Within PBEsol+DMFT, Co2 Ir3 Ru2 (space group C2/m, #12) is found to have a largest screened d-shell local moment in the paramagnetic phase of 0.546 μ_B, a largest equal-time local magnetic moment of any d shell of 1.603 μ_B and a quasiparticle mass renormalization of 1.484.

Na2MnBr2Cl2 (space group Pmm2) was studied in PBEsol+DMFT, where its largest screened d-shell local moment in the paramagnetic phase equals 4.881 μ_B and its largest equal-time local magnetic moment of any d shell equals 4.893 μ_B.

Within PBEsol+DMFT, Ni3In (space group P63/mmc) is found to have a largest screened d-shell local moment in the paramagnetic phase of 0.180 μ_B and a largest equal-time local magnetic moment of any d shell of 1.003 μ_B.

O4 Ti1 W1 (space group Pmc2₁, #26) was studied in PBEsol+DMFT, where its largest screened d-shell local moment in the paramagnetic phase equals 0.041 μ_B and its largest equal-time local magnetic moment of any d shell equals 1.175 μ_B.

Within PBEsol+DMFT, A15 Cr₃Ir is found to have a largest screened d-shell local moment in the paramagnetic phase of 0.479 μ_B and a largest equal-time local magnetic moment of any d shell of 2.060 μ_B.

Co3 Te4 (space group R-3m, #166) was studied in PBEsol+DMFT, where its largest screened d-shell local moment in the paramagnetic phase equals 0.451 μ_B and its largest equal-time local magnetic moment of any d shell equals 1.481 μ_B.

Substitutional nickel on the iron site in Fe1 Pd7 (space group Fm-3m, #225) (1 in every 4 substituted) was studied in PBEsol+DMFT, where its largest screened d-shell local moment in the paramagnetic phase equals 3.106 μ_B and its largest equal-time local magnetic moment of any d shell equals 3.192 μ_B.

Within PBEsol+DMFT, a neutral vacant iron site in Cd1 Fe2 O4 (space group I4₁/amd, #141) (periodic cell with 28 atoms) is found to have a largest screened d-shell local moment in the paramagnetic phase of 4.721 μ_B and a largest equal-time local magnetic moment of any d shell of 4.747 μ_B.

Within PBEsol+DMFT, Nb2V3W3 (space group Cmmm) is found to have a largest screened d-shell local moment in the paramagnetic phase of 0.369 μ_B, a largest equal-time local magnetic moment of any d shell of 1.887 μ_B and a quasiparticle mass renormalization of 1.222.

Within PBEsol+DMFT, a neutral Cu vacancy in Ti2Ir2CoCuAl2 (space group P-4m2) (32-atom cell) is found to have a largest screened d-shell local moment in the paramagnetic phase of 0.747 μ_B and a largest equal-time local magnetic moment of any d shell of 1.559 μ_B.

Within PBEsol+DMFT, a neutral zirconium-on-palladium antisite defect (site 1 of 5) in Pd12 Sc1 Zr3 (space group P4/mmm, #123) (periodic cell with 32 atoms) is found to have a largest screened d-shell local moment in the paramagnetic phase of 0.022 μ_B and a largest equal-time local magnetic moment of any d shell of 0.743 μ_B.

IrRh2Al8 (space group P1) was studied in PBEsol+DMFT, where its largest screened d-shell local moment in the paramagnetic phase equals 0.051 μ_B and its largest equal-time local magnetic moment of any d shell equals 1.104 μ_B.

Within PBEsol+DMFT, substitutional antimony on the manganese site (next to 8 Mn) in Heusler-type Mn₃Si (1 in every 24 substituted) is found to have a largest screened d-shell local moment in the paramagnetic phase of 2.303 μ_B and a largest equal-time local magnetic moment of any d shell of 2.750 μ_B.

Substitutional cobalt on the nickel site (next to 3 Cu and 9 Ni) in Cu1 Ni1 (space group R-3m, #166) (25% Co doping) was studied in PBEsol+DMFT, where its largest screened d-shell local moment in the paramagnetic phase equals 1.047 μ_B and its largest equal-time local magnetic moment of any d shell equals 1.686 μ_B.

Li14 Mn2 O9 (space group P-3, #147) was studied in PBEsol+DMFT, where its largest screened d-shell local moment in the paramagnetic phase equals 4.756 μ_B and its largest equal-time local magnetic moment of any d shell equals 4.781 μ_B.

Within PBEsol+DMFT, a (001)-oriented Au1 Ni1 surface (space group P4/nmm, #129) (t_film = 13.9 Å) is found to have a largest screened d-shell local moment in the paramagnetic phase of 0.438 μ_B, a largest equal-time local magnetic moment of any d shell of 1.035 μ_B and a quasiparticle mass renormalization of 2.798.